DFT-r2SCAN run on amorphous InGaZnO4 (cooled at 270 K/ps), O atom (bonded to 2 Ga and 2 Zn; 3.72 Å from the defect) at an O vacancy (charge 0; the missing O was bonded to 2 In, 1 Ga and 1 Zn; nearest metals Ga at 1.5 Å, Zn at 2.2 Å, In at 2.3 Å, In at 2.8 Å and Ga at 3.3 Å) (remark: not checked against measurements; a learned potential made the glass; with the core hole its sign may differ) finished: initial-state O 1s binding-energy shift (relative to its element's mean in the defect-free film) = 0.30 eV, initial-state O 1s binding-energy shift (relative to the same atom without the defect) = -0.09 eV
DFT-r2SCAN run on amorphous In-Ga-Zn-O (In:Ga:Zn = 2:1:3), O atom (neighbours Zn at 1.96 Å (which has 4 O), In at 2.17 Å (6 O), In at 2.20 Å (6 O), In at 2.22 Å (6 O)), defect-free, melt-quenched sample 1 (remark: not checked against measurements; a learned potential made the glass) finished: initial-state O 1s binding-energy shift (relative to its element's mean in the defect-free film) = 0.27 eV
DFT-r2SCAN run on amorphous In-Ga-Zn-O (In:Ga:Zn = 2:1:1), O atom (bonded to 1 In, 1 Ga and 1 Zn; 3.82 Å from the defect) at interstitial H (charge -1; as a hydroxyl; nearest metals In at 2.6 Å, In at 2.6 Å, Ga at 2.6 Å, In at 3.0 Å and In at 3.1 Å) (remark: not checked against measurements; a learned potential made the glass; it may ionize in a larger cell; metals trap two of the electrons, and in HSE06 such forms are almost never as stable as charge +1; includes a lasting rearrangement of the glass; without the cell's charged background, about 0.2 eV higher per unit of positive charge; with the core hole its sign may differ) finished: initial-state O 1s binding-energy shift (relative to its element's mean in the defect-free film) = -0.15 eV, initial-state O 1s binding-energy shift (relative to the same atom without the defect) = -0.02 eV
DFT-r2SCAN run on amorphous In-Ga-Zn-O (In:Ga:Zn = 2:2:1), O atom (bonded to 3 In and 1 Ga; 2.96 Å from the defect) at interstitial H (charge -1; as H on metal; nearest metals Ga at 1.6 Å, Ga at 2.4 Å, Zn at 2.5 Å, Zn at 3.0 Å and In at 3.5 Å) (remark: not checked against measurements; a learned potential made the glass; usually not the lowest form at this charge; includes a lasting rearrangement of the glass; without the cell's charged background, about 0.2 eV higher per unit of positive charge; with the core hole its sign may differ) finished: initial-state O 1s binding-energy shift (relative to its element's mean in the defect-free film) = 0.82 eV, initial-state O 1s binding-energy shift (relative to the same atom without the defect) = 0.04 eV
DFT-r2SCAN run on amorphous In-Ga-Zn oxide (In:Ga:Zn = 1:1:2), O atom (bonded to 1 In, 1 Ga and 2 Zn; 3.24 Å from the defect) at interstitial H (charge +1; as a hydroxyl; nearest metals Zn at 2.5 Å, Zn at 2.6 Å, In at 2.7 Å, In at 2.8 Å and Ga at 2.9 Å) (remark: not checked against measurements; a learned potential made the glass; includes a lasting rearrangement of the glass; without the cell's charged background, about 0.2 eV higher per unit of positive charge; with the core hole its sign may differ) finished: initial-state O 1s binding-energy shift (relative to its element's mean in the defect-free film) = 0.61 eV, initial-state O 1s binding-energy shift (relative to the same atom without the defect) = 0.24 eV
DFT-r2SCAN run on amorphous In2O3, O atom (bonded to 4 In; to 3 In without the defect; 2.66 Å from the defect) at an O vacancy holding one H (charge +1; as H on metal; the missing O was bonded to 3 In; nearest metals In at 1.6 Å, In at 2.2 Å, In at 2.4 Å, In at 3.1 Å and In at 3.8 Å) (remark: not checked against measurements; a learned potential made the glass; includes a lasting rearrangement of the glass; without the cell's charged background, about 0.2 eV higher per unit of positive charge; with the core hole its sign may differ) finished: initial-state O 1s binding-energy shift (relative to its element's mean in the defect-free film) = 0.17 eV, initial-state O 1s binding-energy shift (relative to the same atom without the defect) = 0.15 eV
DFT-r2SCAN run on amorphous In-Ga-Zn-O (In:Ga:Zn = 1:3:6), O atom (bonded to 1 Ga and 2 Zn; to 1 Ga and 3 Zn without the defect; 3.91 Å from the defect) at interstitial H (charge +1; as a hydroxyl; nearest metals Ga at 2.4 Å, In at 2.6 Å, In at 2.6 Å, Zn at 2.7 Å and Zn at 2.9 Å) (remark: not checked against measurements; a learned potential made the glass; without the cell's charged background, about 0.2 eV higher per unit of positive charge; with the core hole its sign may differ) finished: initial-state O 1s binding-energy shift (relative to its element's mean in the defect-free film) = -0.14 eV, initial-state O 1s binding-energy shift (relative to the same atom without the defect) = 0.07 eV
DFT-r2SCAN run on amorphous In-Ga-Zn-O (In:Ga:Zn = 4:1:1), O atom (bonded to 3 In; 3.54 Å from the defect) at an O vacancy (charge +2; the missing O was bonded to 2 In and 1 Ga; nearest metals In at 2.1 Å, In at 2.2 Å, Ga at 2.2 Å, In at 3.2 Å and In at 3.9 Å) (remark: not checked against measurements; a learned potential made the glass; without the cell's charged background, about 0.2 eV higher per unit of positive charge; with the core hole its sign may differ) finished: initial-state O 1s binding-energy shift (relative to its element's mean in the defect-free film) = 0.05 eV, initial-state O 1s binding-energy shift (relative to the same atom without the defect) = 0.53 eV